compound, case, theory, remark, result
Ti(NH₂)(a) → Ti(a) + NH₂(a) on the TiN(100) surface terminated by both N and Ti, -, optB88-vdW//rev-vdW-DF2, the same calculation in rev-vdW-DF2 missed its lab check, energy barrier for the surface reaction from the adsorbed initial state 1.53 eV
C at the coincidence interface of Mo(110) with Ru(0001), "one solute atom per 1.05 nm², matched at 15:16 surface cells, rotated by 24.7°, Ru strained by 3% and 0.9%", RPBE, "the same calculation in r2SCAN missed its lab check; an idealized interface, with no sites tried inside the Ru", "Rice-Wang strengthening energy per solute atom (positive = strengthening, negative = embrittling), solute remaining on the Mo surface -0.49 eV"
amorphous SiO₂ surface with an OH density of 4.1 nm⁻², "reaction O-H* + SiH2I2 → O-SiH2I* + HI, 1.45 nm² supercell", optB88-vdW//r2SCAN+rVV10, r2SCAN+rVV10 missed its lab check on barriers; one patch of a glass that a learned potential made; the slab has a lower form, "Ea from the adsorbed state 1.04 eV; transition-state level, with the zero of energy at the separated reactants 0.14 eV"
t-phase HfO₂ (space group P42/nmc) with 25 cation% Ce, "fully relaxed, single Hf₂₄Ce₈O₆₄ SQS", hybrid DFT (HSE06), "not checked against measurements; the tetragonal cell is distorted, and is tetragonal only on average; the cell is held, and may deform if free", average high-frequency dielectric constant ε∞ 4.72
InGaZnO₄ in the amorphous phase, "Zn atom (bonded to 4 O; 2.52 Å from the defect) at interstitial H (charge -1; as H on metal; nearest metals Zn at 1.6 Å, In at 2.0 Å, Zn at 2.5 Å, Zn at 2.5 Å and Ga at 3.0 Å)", DFT (r2SCAN), such values missed their lab check; a learned potential made the glass; usually not the lowest form at this charge, ⁶⁷Zn quadrupole coupling C_Q (eQV_zz/h) -15.8 MHz; η (EFG) 0.55
amorphous indium zinc oxide with an atomic In:Zn ratio of 5:1, "In atom (neighbours O at 2.07, 2.10, 2.20, 2.22 and 2.23 Å; H at 2.11 Å; nearest metal Zn at 2.96 Å; 2.07 Å from the defect) at an O vacancy holding two H (charge +1; as two H on metals; the missing O was bonded to 3 In; nearest metals In at 2.1 Å, In at 2.1 Å, In at 2.2 Å, Zn at 3.3 Å and Zn at 3.4 Å)", HSE06 on r2SCAN geometries, a learned potential made the glass; the structure isn't a minimum in HSE06; this form is never the stable one in HSE06, atomic s spin population ρs in the PAW sphere -0.002 electrons; p-orbital spin population in the atom's PAW sphere -0.002 electrons; d spin density integrated over the atom's PAW sphere 0.001 electrons
sinoite (Si₂N₂O), "substitutional Sn on the Si site, net magnetization 1 μB (q = -1), 0 μB (q = -2)", DD-r2SCAN, one charge is never the lowest (negative U); such values missed their lab check, "Eem^vert (e⁻ capture, initial q = -1) 0.61 eV; vertical defect-to-conduction-band transition energy, initial charge -2 4.86 eV; classical (Franck-Condon) emission energy for radiative hole capture at charge -2 3.18 eV; vertical optical ionization energy, hole to the valence band, initial charge state -1 7.44 eV"
OH-terminated amorphous Al₂O₃ (7.2 OH nm⁻²), "surface O atom (bonded to 3 Al; accepting an H bond from O; 2.9 Å below the adsorbate-free surface's top heavy atom) beside intact adsorbed SiH2Cl2, coverage 0.90 × 10¹⁴ cm⁻²", r2SCAN ΔSCF on r2SCAN+rVV10 geometries, "its lab check passed, but had no case like this; one small patch, and a learned potential made the glass; the surface is metastable, as it has a lower form; a bond of the surface opens", "EB(O 1s) (adsorbate-free surface E_vac = 0, calibrated to one experimental line) 536.06 eV; O 1s BE shift from the substrate signal 0.03 eV; initial-state part of BE(O 1s) − BE(substrate O 1s) -0.05 eV; relaxation contribution to the O 1s chemical shift with respect to the substrate peak 0.08 eV"